Computed values

Compound, Case, Theory, Remark, Result
bare Mo(110), "B atom (in B2H5; bonded to 3 H and B, and to 3 Mo of the surface) of the adsorbed product of the step B2H6 → H* + B2H5* (B2H6 dissociates at its B-H bond), coverage 0.89 per nm²", PBEsol ΔSCF on r²SCAN+rVV10 geometries, "its lab check passed, but had no case like this; the product may have lower forms", B 1s core-level binding energy relative to EF (calibrated against one experimental peak) 189.76 eV
(-111)-oriented monoclinic ZrO2 after surface hydroxylation (4.5 × 10¹⁴ OH/cm² in bridging sites), "B atom (in BCl2; bonded to 2 Cl, and to 2 O of the surface) of the adsorbed product of the step O-H* + BCl3 → O-BCl2* + HCl, surface coverage 0.75 nm⁻²", PBEsol ΔSCF on r²SCAN+rVV10 geometries, "its lab check passed, but had no case like this; the product may have lower forms", binding energy Eb of the boron 1s level with respect to the vacuum level of the surface without adsorbates (calibrated to one measured line) 196.94 eV
"trimethylsilylated α-cristobalite SiO2(101) (2.4 OSiMe3/nm², 2.4 OH/nm²)", "B atom (bonded to 3 H, and to O of the surface) of intact adsorbed BH3, surface coverage 0.61 nm⁻²", r²SCAN ΔSCF on r²SCAN+rVV10 geometries, "its lab check passed, but had no case like this; one of several forms of this termination; at best metastable, as a reacted form is lower", binding energy Eb of the boron 1s level with respect to the vacuum level of the surface without adsorbates (calibrated to one measured line) 194.01 eV